DFT results

GGA-PBEsol gives a substitutional N impurity at the O site (N_O) (site 1 of 4) in Ba3ZrSn2O9 in P4/mmm, tetragonal (1-in-18 replacement) a ΔE_sub of 5.04 eV.
LDA gives a substitutional In impurity at the Zn site (In_Zn) (site 5 of 6) in Zn6S5Te in Cm, monoclinic (1-in-12 replacement) (remark: doubtful: it includes the strain energy of another functional's geometry) a ΔE_sub of 1.45 eV.
GGA-PBEsol gives a substitutional Bi impurity at the Sb site (Bi_Sb) in NiAs-type PdSb (1-in-16 replacement) a ΔE_sub of 0.28 eV.
rVV10 predicts that a substitutional Si impurity at the As site (Si_As) (6-fold site) in As2S3 in C2/m, monoclinic (1-in-12 replacement) (remark: doubtful) has a ΔE_sub of -0.36 eV.
r²SCAN predicts that Sn substituting for In in In2Ga4P3Sb3 in Pmm2 (1 in 4) has a ΔE_sub of 1.07 eV.
MACE-MPA-0+D3(BJ) (machine-learned potential) gives a substitutional P impurity at the Te site (P_Te) (next to 2 Bi and 1 Sb) in Sc2BiSbSe4Te2 in P1, triclinic (1-in-6 replacement) a ΔE_sub of 0.66 eV.
SevenNet-0+D3(BJ) (machine-learned potential) predicts that a substitutional Cu impurity at the Mg site (Cu_Mg) in diopside (CaMgSi2O6) (1-in-4 replacement) has a ΔE_sub of 5.72 eV.
LDA predicts that a substitutional Bi impurity at the Se site (Bi_Se) (next to 3 W) in WTaSe2Te2 in P3m1, trigonal (1-in-8 replacement) (remark: doubtful: it includes the strain energy of another functional's geometry) has a ΔE_sub of 2.09 eV.